Simulation summary

La2Ti2O7 (space group #36), neutral O monovacancy (V_O) (site 1 of 7), 44-atom cell / PBEsol / largest host-atom relaxation distance: 0.727 Å
ordered HgSe0.25Te0.75 (space group #160), neutral Hg self-interstitial (Hg_i), 32-atom cell / PBE / largest host-atom relaxation distance: 0.826 Å
Mg4GeSiO8 (space group P3m1), neutral Si interstitial, 28-atom cell / PBEsol / largest host-atom relaxation distance: 0.471 Å
Sr6GaN5 (space group #193), neutral Ga self-interstitial (Ga_i), 24-atom cell / PBEsol / largest host-atom relaxation distance: 2.423 Å
ordered In0.5Ga0.5Se (space group #160), neutral interstitial H (H_i), 28-atom cell / PBE+D3(BJ) / largest host-atom relaxation distance: 0.569 Å
CuAu-ordered InGaSb2 (space group P-4m2), neutral Li interstitial, 32-atom cell / PBEsol / largest host-atom relaxation distance: 0.066 Å
W2MoN3 (space group #187), neutral interstitial B (B_i), under +2% of biaxial strain in the (0001) plane, 24-atom cell / PBEsol / largest host-atom relaxation distance: 1.648 Å
PbSiGe2 (space group #115), neutral interstitial F (F_i), 32-atom cell / PBEsol / largest host-atom relaxation distance: 1.624 Å
GeSi3C3Sn (space group #25), neutral Sn monovacancy (V_Sn), 32-atom cell / PBE / largest host-atom relaxation distance: 0.406 Å
GaP, neutral interstitial H (H_i), 32-atom cell / PBEsol / largest host-atom relaxation distance: 0.480 Å
phi-AgIn2, neutral interstitial N (N_i), 24-atom cell / PBE / largest host-atom relaxation distance: 0.300 Å
1T-TiS2 (space group #164), neutral Ti self-interstitial (Ti_i), under +1.5% of biaxial strain in the (0001) plane, 27-atom cell / PBE+D3(BJ) / largest host-atom relaxation distance: 0.114 Å
Hf2Zr2C3N (space group #166), neutral interstitial O (O_i), 32-atom cell / r2SCAN / largest host-atom relaxation distance: 0.160 Å
Ba3Sr (space group P63/mmc), neutral N interstitial, 24-atom cell / PBEsol / largest host-atom relaxation distance: 0.432 Å
scheelite-type AgReO4, neutral interstitial Cu (Cu_i), 24-atom cell / r2SCAN / largest host-atom relaxation distance: 0.480 Å
InP, neutral P self-interstitial (P_i), 32-atom cell / PBE / largest host-atom relaxation distance: 0.889 Å
WO3 (space group #129), neutral O self-interstitial (O_i), 32-atom cell / PBEsol / largest host-atom relaxation distance: 0.038 Å
La2Ti2SiO9 (space group C2/m), neutral O vacancy (site 7 of 7), 28-atom cell / PBEsol / largest host-atom relaxation distance: 0.108 Å
tetragonal perovskite PbTiO3, neutral interstitial Li (Li_i), 30-atom cell / PBEsol / largest host-atom relaxation distance: 0.778 Å
ordered Al0.75In0.25Sb (space group #215), neutral interstitial O (O_i), 32-atom cell / PBEsol / largest host-atom relaxation distance: 0.572 Å
β-Si3N4 (space group P63/m), neutral O interstitial, 28-atom cell / PBE / largest host-atom relaxation distance: 0.174 Å
CuPt-type GaAs0.5Sb0.5, neutral As self-interstitial (As_i), 28-atom cell / PBEsol / largest host-atom relaxation distance: 0.859 Å
YB6 (space group Pm-3m), neutral B interstitial, 28-atom cell / r2SCAN / largest host-atom relaxation distance: 0.558 Å
ordered Sc0.5In0.5N (space group #31), neutral interstitial Li (Li_i), 32-atom cell / r2SCAN / largest host-atom relaxation distance: 0.126 Å